Calculated properties

| compound | case | method | remark | result |
|---|---|---|---|---|
| H-terminated Si$_{0.5}$Ge$_{0.5}$(100)-(2×1) (one H per dimer atom) | reaction Ru(dmbd)(CO)3 → Ru(dmbd)(CO)2* + CO (Ru(dmbd)(CO)3 = tricarbonyl(2,3-dimethylbutadiene)ruthenium), lateral cell area 1.22 nm², under 10 Pa of gas | transition-state theory on ωB97M-V//r²SCAN+rVV10 | r2SCAN+rVV10 missed its lab check on sticking probabilities; one random arrangement of the alloy; with estimated vibrations | k$_B$ T² d ln k/dT for the reaction from the adsorbed state at 250 °C 1.66 eV; log10 of the first-order rate constant for reaction of the adsorbed species, in s⁻¹, at 250 °C -2.3; base-10 logarithm of the reverse rate coefficient in s⁻¹ at 250 °C 2.1; log10 of the reactive sticking probability at 250 °C -14.5 |
| bare (110) face of copper | MoO2Cl2 adsorbed on a full inhibitor layer of aniline (bound by aniline → C6H6N* + ½ H2; 3.7 per nm²), cell footprint 1.08 nm² | r²SCAN+rVV10 | it binds more strongly between the inhibitors | nearest-neighbour distance from the molecule's O to inhibitor H 2.28 angstrom; vertical distance of the precursor's Mo above the undisturbed layer's highest heavy atom 0.3 angstrom; net Bader charge of the adsorbed molecule -0.34 e |
| bare Ru(0001) | reaction CCTBA → C12H9Co2O6* + H* (by C-H scission; CCTBA = dicobalt hexacarbonyl tert-butylacetylene) at a full inhibitor layer of aniline (bound by aniline → C6H6N* + ½ H2; 1.9 per nm²), less one molecule per cell,, 1.57 nm² cell, gas at 10 Pa | transition-state theory on optB88-vdW//r²SCAN+rVV10 | not checked against measurements; with estimated vibrations | log10 of the net rate per site in s⁻¹ at 150 °C, ignoring competing reactions 4.1; log10 of the net rate per site in s⁻¹ at 250 °C, ignoring competing reactions 4.1; log10 of the net rate per site in s⁻¹ at 350 °C, ignoring competing reactions 4.0 |
| Si(100)-(2×1), with one NH2 and one H on each dimer, and every NH2 on the same side of the row | reaction N-H* + Hf(MeCp)2Me(OMe) → N-Hf(MeCp)2(OMe)* + CH4 (Hf(MeCp)2Me(OMe) = methoxo(methyl)bis(methylcyclopentadienyl)hafnium), 1.18 nm² cell | optB88-vdW//r²SCAN+rVV10 | not checked against measurements | E(adsorbed products) − E(separated reactants) -1.86 eV; reaction energy to the fully separated products, referenced to the separated reactants -1.72 eV; energy of desorption of the volatile product 0.15 eV |
| a-Ta$_2$O$_5$ with a surface OH coverage of 4.7 per nm² | reaction C2H5O* + H2O → EtOH + OH* at a full inhibitor layer of ethanol (bound by EtOH + OH* → C2H5O* + H2O; 4.7 per nm²), cell footprint 1.27 nm² | r²SCAN+rVV10 | one patch of a glass that a learned potential made; the slab has a lower form | newly formed O-Ta bond length in the product 1.90 angstrom |
| dehydrated amorphous SiO$_2$ with 1.4 free OH groups per nm² and strained, exposed Si atoms | reaction C6H6N* + H2 → aniline + H* at a full inhibitor layer of aniline (bound by aniline → C6H6N* + H*; 1.4 per nm²), lateral cell area 1.45 nm², under 10 Pa of gas | transition-state theory on HSE06-D3(BJ)//r²SCAN+rVV10 | r2SCAN+rVV10 missed its lab check on layers' densities and losses; one patch of a glass that a learned potential made; the slab has a lower form | k$_B$ T² d ln k$_{des}$/dT for the gaseous product at 250 °C 0.52 eV; log10(k$_{des}$/s⁻¹) of the gaseous product at 250 °C 11.0 |
| hydroxylated wurtzite ZnO(0001), with 5.6 bridging OH per nm² | reaction O-[C3H9Si]* + MoO2Cl2 → O-MoOCl2(O[C3H9Si])* at a full inhibitor layer of (dimethylamino)trimethylsilane (bound by SiMe3(NMe2) + H* → SiC3H9* + C2H7N; 2.8 per nm²), less one molecule per cell,, 1.44 nm² cell | rev-vdW-DF2//r²SCAN+rVV10 | not checked against measurements; other bonds change too; the polar slab has an unscreened field | E(adsorbed products) − E(separated reactants) -1.46 eV |
| a-HfO$_2$ with a surface OH coverage of 6.7 per nm² | reaction Hf(NMe2)4 → HfC8H24N4(H)* (in which the surface's O-H bond parts, with what it took from the surface in brackets; Hf(NMe2)4 = tetrakis(dimethylamido)hafnium) at a full inhibitor layer of HCOOH (bound by HCOOH + OH* → CHO2* + H2O; 6.7 per nm²), less one molecule per cell,, lateral cell area 1.19 nm², under 10 Pa of gas | transition-state theory on optB88-vdW//r²SCAN+rVV10 | not checked against measurements; an unconfirmed saddle; one patch of a glass that a learned potential made; the product can fall back, so it assumes a further step that takes 1 s; with estimated vibrations | log10 of the net rate per site in s⁻¹ at 150 °C, ignoring competing reactions -7.8; log10 of the net rate per site in s⁻¹ at 250 °C, ignoring competing reactions -10.3; log10 of the net rate per site in s⁻¹ at 350 °C, ignoring competing reactions -12.0 |
| clean TiC(100) surface | reaction MoOCl4 → MoOCl3* + Cl*, lateral cell area 1.21 nm², under 10 Pa of gas | transition-state theory on r²SCAN+rVV10 | this method missed its lab check on sticking probabilities; the product can fall back, so it assumes a further step that takes 1 s | log10 of the net rate per site in s⁻¹ at 150 °C, ignoring competing reactions 1.9; log10 of the net rate per site in s⁻¹ at 250 °C, ignoring competing reactions 1.6; log10 of the net rate per site in s⁻¹ at 350 °C, ignoring competing reactions 1.3; log10 of the net rate per site in s⁻¹ at 450 °C, ignoring competing reactions 1.2 |
| a-Si$_3$N$_4$ with 4.3 NH$_2$/nm² and 4.3 NH/nm² | reaction N-H* + HfCl4 → N-HfCl3* + HCl at a full inhibitor layer of (3-aminopropyl)triethoxysilane (bound by APTES → SiC9H22NO3* + H*; 1.7 per nm²), less one molecule per cell,, lateral cell area 1.16 nm², under 10 Pa of gas | transition-state theory on r²SCAN+rVV10 | not checked against measurements; its edge-sharing tetrahedra may be unusually reactive; one patch of a glass that a learned potential made; the separated products may be too high; the slab has a lower form; with estimated vibrations | k$_B$ T² d ln k$_{des}$/dT for the gaseous product at 250 °C 0.66 eV; log10 of the prefactor of desorption of the gaseous product in s⁻¹ at 250 °C 15.8; log10(k$_{des}$/s⁻¹) of the gaseous product at 250 °C 9.4 |
| TiN(111), with a full layer of O in the places of the next N, and H on one O in three, carrying the product of Ru(chd)(CO)3 → Ru(chd)(CO)2* + CO | H2 adsorbed, cell footprint 0.93 nm² | RPBE//r²SCAN+rVV10 | not checked against measurements | molecular adsorption energy, E(surface + molecule) − E(surface) − E(molecule) 0.00 eV |
| W(110)-(2×1)-O (0.5 ML, threefold hollow sites) | reaction Ru(EtCp)2 → Ru(EtCp)* + EtCp* (Ru(EtCp)2 = bis(ethylcyclopentadienyl)ruthenium), cell footprint 1.13 nm² | r²SCAN+rVV10 | this method missed its lab check on barriers; the saddle covers only part of the step | ΔE‡ (from the adsorbed state) 1.28 eV; TS energy relative to separated reactants 0.23 eV |
| wurtzite CoO(0001) with 5.7 bridging OH per nm² (a model of cobalt's native oxide) | reaction C2H5O* + H2O → EtOH + OH* at a full inhibitor layer of ethanol (bound by EtOH + OH* → C2H5O* + H2O; 5.7 per nm²), 1.40 nm² cell, gas at 10 Pa | transition-state theory on r²SCAN+rVV10 | this method missed its lab check on layers' densities and losses; includes a rearrangement of the surface; the reference surface relaxed to a lower form | k$_B$ T² d ln k/dT for the reaction from the adsorbed state at 250 °C 0.52 eV; log10 of the prefactor of the reaction from the adsorbed state in s⁻¹ at 250 °C 13.4; log10 of the first-order rate constant for reaction of the adsorbed species, in s⁻¹, at 250 °C 8.4 |
| a-Al$_2$O$_3$ with a surface OH coverage of 7.2 per nm² | reaction O-[C4H11Si]* + MoO2Cl2 → O-MoOCl2(O[C4H11Si])* at a full inhibitor layer of butylsilane (bound by SiH3(nBu) + H* → SiC4H11* + H2; 2.7 per nm²), lateral cell area 1.11 nm², under 10 Pa of gas | transition-state theory on ωB97M-V//r²SCAN+rVV10 | not checked against measurements; from a constrained structure, not a true saddle; one patch of a glass that a learned potential made; the slab has a lower form; with estimated vibrations | log10 of the first-order rate constant for reaction of the adsorbed species, in s⁻¹, at 400 °C 5.3 |
| bare Co(0001) | reaction Co(CO)3(NO) → Co(CO)3* + NO*, 0.84 nm² cell, gas at 10 Pa | transition-state theory on r²SCAN+rVV10 | this method missed its lab check on sticking probabilities; with estimated vibrations | log10 of the prefactor of the reaction from the adsorbed state in s⁻¹ at 250 °C 12.9; log10 of the first-order rate constant for reaction of the adsorbed species, in s⁻¹, at 250 °C 9.5 |
| Mo(110), with half a layer of O in threefold hollows (2×1) | reaction Hf(NMe2)4 → C8H23HfN4* + H* (by C-H scission, on the surface's metal atoms; Hf(NMe2)4 = tetrakis(dimethylamido)hafnium) at a full inhibitor layer of aniline (bound by aniline → C6H6N* + ½ H2; 3.9 per nm²), less one molecule per cell,, 1.82 nm² cell | rev-vdW-DF2//r²SCAN+rVV10 | not checked against measurements | TS energy relative to separated reactants -0.18 eV; ΔE‡ (from the adsorbed state) 0.55 eV; TS energy on the inhibited surface relative to that on the uninhibited surface, each at its best site 1.85 eV; E(adsorbed products) − E(separated reactants) -0.46 eV |
| amorphous WO$_3$, OH coverage 4.1 nm⁻² (native WOx model) | reaction C6H11* + H2 → C6H12 + H* at a full inhibitor layer of 3-hexyne (bound by hexyne + H* → C6H11*; 2.7 per nm²), cell footprint 1.46 nm² | r²SCAN+rVV10 | this method missed its lab check on layers' densities and losses; one patch of a glass that a learned potential made | E(adsorbed products) − E(separated reactants) -0.40 eV; reaction energy to the fully separated products, referenced to the separated reactants -0.28 eV; energy of desorption of the volatile product 0.11 eV |
| Ru(0001) surface covered by disordered RuO$_2$ with 3.8 OH/nm² (Ru native-oxide model) | reaction [C4H9O3P]H* + Ru(EtCp)2 → [C4H9O3P]Ru(EtCp)* + EtCpH (Ru(EtCp)2 = bis(ethylcyclopentadienyl)ruthenium) at a full inhibitor layer of butylphosphonic acid (bound by BuPO3H2 + OH* → PC4H10O3* + H2O; 3.8 per nm²), less one molecule per cell,, lateral cell area 1.57 nm², under 10 Pa of gas | transition-state theory on r²SCAN+rVV10 | not checked against measurements; one patch of a glass that a learned potential made; the reference layer relaxed to a lower form; with estimated vibrations | k$_B$ T² d ln k$_{des}$/dT for the gaseous product at 250 °C 0.92 eV; log10 of the prefactor of desorption of the gaseous product in s⁻¹ at 250 °C 18.0; log10(k$_{des}$/s⁻¹) of the gaseous product at 250 °C 9.1 |